DFT results

Task: estimate the HSE06 result for the (100) face of rubidium copper oxide (RbCuO2) [C2/c, no. 15] (9.6 Å film).
Answer: calculated VBM–CBM gap 2.06 eV

Task: estimate the r2SCAN+SOC result for the (100) face of ordered Cd0.8Hg0.2Se0.2Te0.8 [Imm2, no. 44] (9.1 Å film) (remark: doubtful: it includes the strain energy of another functional's geometry).
Answer: γ_surf 0.24 J m⁻²